Calculated properties

Sr2FeScAsO3 (space group P4/nmm) | r2SCAN | NN Sc–O separation: 1.98 Å | NN Sr–O separation: 2.40 Å | NN Fe–As separation: 2.46 Å
cubic double perovskite WCdSr₂O₆ | r2SCAN | dE_g/dP: -16.3 meV/GPa | calculated band gap volume deformation potential: 2.30 eV | calculated hydrostatic deformation potential of the lowest direct gap (dE/d ln V): 2.00 eV | bulk modulus: 141 GPa
Cu1 H4 Na2 O4 (space group No. 33) | r2SCAN | Pugh's ratio B/G: 1.57 | longitudinal wave speed c<sub>L</sub>: 5.02 km/s | transverse elastic wave velocity v<sub>t</sub>: 2.95 km/s | average elastic wave velocity v<sub>m</sub>: 3.27 km/s | characteristic Debye temperature Θ: 467 K | minimum phonon thermal conductivity: 1.4 W/m-K
NaYO2 (space group C2/c) | r2SCAN | single-crystal elastic constant C46: -9.7 GPa
K<sub>3</sub>HoAc<sub>2</sub>Se<sub>6</sub> (space group C2/m) | r²SCAN+rVV10 | NN Ho–Se separation: 2.90 Å | NN Ac–Se separation: 3.10 Å | NN K–Se separation: 3.28 Å
Sr2CaWO6 (space group I4/m) | r2SCAN | W 5d orbital occupancy per atom: 3.0 | VBM-referenced center of mass of the occupied W 5d partial DOS: -3.89 eV | O 2p orbital occupancy per atom: 5.1 | VBM-referenced center of mass of the occupied O 2p partial DOS: -1.76 eV
ZrNb<sub>2</sub>Mo<sub>2</sub> (space group Cmcm) | r2SCAN | ħω_p: 6.07 eV | Fermi velocity v<sub>F</sub> (rms): 4.93 ×10⁵ m/s | ρλ: 7.16 ×10⁻¹⁶ Ω m² | ħω_p,min: 5.16 eV | plasma frequency along the direction where it is highest: 6.88 eV | ρ × λ (best axis): 5.49 ×10⁻¹⁶ Ω m²
CsPaPuO<sub>6</sub> (space group Imma) | r²SCAN shifted to the HSE06 gap | calculated absorption onset energy minus bandgap: 0.21 eV | direct optical absorption onset E<sub>onset</sub> at 10 μm⁻¹: 3.23 eV | absorption coefficient at 589 nm from direct transitions: 0.00 per μm | theoretical maximum power conversion efficiency of a 0.5 μm thick solar cell from direct absorption: 10.8 %
PbTe (space group P6<sub>3</sub>/mmc) | r²SCAN+rVV10 | VBM-referenced center of mass of the occupied Te 5p partial DOS: -2.56 eV
YCrB<sub>4</sub> (space group Pbam) | r2SCAN | Y 4d orbital occupancy per atom: 2.0 | yttrium 4d band centre (filled states only, Fermi level at zero): -3.98 eV | Cr 3d orbital occupancy per atom: 4.9 | chromium 3d band centre (filled states only, Fermi level at zero): -2.62 eV | B 2p orbital occupancy per atom: 2.5 | boron 2p band centre (filled states only, Fermi level at zero): -4.39 eV
C<sub>22</sub>H<sub>28</sub>MnN<sub>6</sub>O<sub>10</sub>S<sub>2</sub> (space group P-1) | r²SCAN+rVV10 | average volume of nitrogen atoms by Bader partitioning: 14.5 Å^3 | average volume of hydrogen atoms by Bader partitioning: 4.2 Å^3 | average volume of manganese atoms by Bader partitioning: 10.3 Å^3 | average volume of carbon atoms by Bader partitioning: 8.9 Å^3 | average volume of oxygen atoms by Bader partitioning: 18.0 Å^3 | average volume of sulfur atoms by Bader partitioning: 26.5 Å^3
Ti<sub>6</sub>ZnSb<sub>2</sub> (space group P-62m) | r2SCAN | small-sphere absorption in water over the 400–700 nm range: 15 μm²/μm³ | small-sphere absorption in water over the 700–1350 nm range: 4.7 μm²/μm³
Nb<sub>2</sub>Fe<sub>3</sub>Pt (space group P6<sub>3</sub>/mmc) | r2SCAN | CIE L*: 81 | colour parameter a*: 2 | CIELAB b* (+ yellow, − blue): 2 | C* (CIELAB color): 3
Sr2Sc4As3O2 (space group I4/mmm) | r2SCAN | single-crystal elastic constant C11: 177 GPa | single-crystal elastic constant C12: 73.2 GPa | single-crystal elastic constant C13: 34.4 GPa | single-crystal elastic constant C33: 109 GPa | single-crystal elastic constant C44: 45.0 GPa | single-crystal elastic constant C66: 64.6 GPa
K<sub>9</sub>Fe<sub>2</sub>S<sub>7</sub> (space group P2<sub>1</sub>3) | r²SCAN+rVV10 | volume per atom: 27.4 A^3/atom
Zr<sub>2</sub>Ti<sub>3</sub>Ir (space group R-3m) | r2SCAN | zirconium 4d density of states at the Fermi energy per eV per zirconium atom: 0.72 | titanium 3d density of states at the Fermi energy per eV per titanium atom: 1.29 | iridium 5d density of states at the Fermi energy per eV per iridium atom: 0.12
Mg2HfTi (space group R3m) | r2SCAN | interband part of Im ε(ω) at a photon energy of 3 eV: 10 | interband part of Im ε(ω) at a photon energy of 5 eV: 4.0
GdCoAl<sub>4</sub>Si<sub>2</sub> (space group P4/mmm) | r2SCAN | mean Bader charge on gadolinium atoms: 1.52 e | mean Bader charge on cobalt atoms: -4.29 e | mean Bader charge on aluminum atoms: 1.71 e | mean Bader charge on silicon atoms: -2.04 e
Ni<sub>3</sub>RhPt<sub>3</sub> (space group R-3) | r2SCAN | magnetic moment on the nickel atom: 1.00 μB | magnetic moment on the rhodium atom: 0.97 μB | magnetic moment on the platinum atom: 0.40 μB
Bi<sub>2</sub>MgSe<sub>4</sub> (space group Fd-3m) | r²SCAN+rVV10 | B<sub>0</sub>: 54 GPa
Ca<sub>2</sub>ZnZrS<sub>5</sub> (space group Cmc2<sub>1</sub>) | r2SCAN | mean Bader charge on calcium atoms: 1.55 e | mean Bader charge on zinc atoms: 0.93 e | mean Bader charge on zirconium atoms: 2.21 e | mean Bader charge on sulfur atoms: -1.25 e
MgNbIr<sub>2</sub> (space group I4/mmm) | r2SCAN | reflectance at 450 nm: 56 % | reflectance at 550 nm: 53 % | reflectance at 633 nm: 51 % | reflectance at 650 nm: 51 %
K2CdCl3F (space group Immm) | r²SCAN+rVV10 | F 2p orbital occupancy per atom: 5.8 | VBM-referenced center of mass of the occupied F 2p partial DOS: -2.09 eV
La2Pd6As (space group R-3m) | r2SCAN | volume per atom: 19.1 A^3/atom